Calculated properties

| compound | space group | case | method | remark | magnetic moment per atom [μ_B/atom] |
|---|---|---|---|---|---|
| CrZn₁₂ | Im3̄ | - | r2SCAN | not the ground state | 0.27 |
| LiLa₂RuO₆ | P2₁/c | -1% [100] uniaxial strain | HSE06 | - | 0.30 |